Computed values

r2SCAN on r2SCAN+rVV10 geometries predicts that 2H-MoSe2 (P63/mmc) with As on 1% of the Se sites (3.2×10²⁰ cm⁻³) (bulk layered crystal, periodic array of neutral dopants, at the undoped r2SCAN+rVV10 lattice, no spin-orbit coupling) (remark: the same calculation in HSE06 missed its lab check) has an optical effective mass (undoped host with as many holes in rigid bands) of 0.960 m_e and a unscreened plasma energy (undoped host with as many holes in rigid bands) of 0.681 eV.

harmonic transition-state theory on RPBE//rev-vdW-DF2 predicts that MoOCl4* + SiH3* → MoOCl3* + SiH3Cl* on Mo(321) (remark: only an estimate, as no saddle converged; further bonds break past the saddle) has a log10 of the forward rate constant in s⁻¹ (200 °C, per site at unit coverages) of 4.9, a log10 of the forward rate constant in s⁻¹ (300 °C, per site at unit coverages) of 6.3, a log10 of the forward rate constant in s⁻¹ (400 °C, per site at unit coverages) of 7.3 and a log10 of the backward rate constant in s⁻¹ (300 °C, per site at unit coverages) of 6.8.